At the HSEsol level, Ag$_2$AlMn$_2$S$_6$(110) in C2/m (9.7 Å film) (remark: doubtful) shows a computed energy band gap of 0.54 eV.

At the BEEF-vdW level, AuHf$_2$Rh$_2$(101) in P4/mbm (10.3 Å film) (remark: doubtful) shows an electronic density of states near the Fermi level (within about 0.2 eV) of 0.647 states/eV per atom.